- triclinic C<sub>11</sub>H<sub>12</sub>FIN<sub>4</sub>O<sub>3</sub> (P1, no. 1), under 1 GPa pressure: rVV10 (remark: without LO-TO splitting) maximum zone-center phonon frequency (no LO-TO splitting) 3536 cm-1
- tetragonal TaTcIrGa (P4<sub>2</sub>/mmc, no. 131): mBEEF (remark: doubtful: it includes the strain energy of another functional's geometry) ΔH<sub>f</sub> -0.5 eV/atom
- Cs2ZnCl3F2 (Amm2), +1% uniaxial strain along [010], other dimensions held: OFR2 DOS within ~0.2 eV of E<sub>F</sub> 1.086 states/eV per atom
- α-Sn (Fd-3m): GFN1-xTB (tight binding) B<sub>0</sub> 59 GPa [expt.: bulk modulus 42.5 GPa (semiconducting form)]
- tetragonal Ru<sub>2</sub>NiCuAl<sub>2</sub> (P4mm, no. 99): PET-OMAD-S (machine-learned potential) atomic volume 12 Å³ per atom
- ZrCu2Sn (P63/mmc): PET-OMat-S (machine-learned potential) B<sub>0</sub> 115 GPa
- tetragonal Os<sub>2</sub>PO<sub>5</sub> (I4<sub>1</sub>/amd, no. 141), -3% strain along [001], no Poisson relaxation: DFT (r2SCAN) DOS within ~0.4 eV of E<sub>F</sub> 0.103 states/eV per atom, σ (uniaxial, tension positive) -7.122 GPa
- orthorhombic Ti<sub>3</sub>V<sub>2</sub>Hf<sub>3</sub> (Immm, no. 71), under 8 GPa pressure: DFT (r2SCAN) DOS within ~0.2 eV of E<sub>F</sub> 1.655 states/eV per atom